First-principles data

Compound; Symmetry; Case; Method; Remark; Number of unpaired spins in charge state 0; Number of unpaired spins in charge state -1
O2SSeSr2Zn2; No. 156; nitrogen incorporated on the sulfur sublattice (N_S); r²SCAN with HSE06 band edges; further charges may be stable; 1; 0.00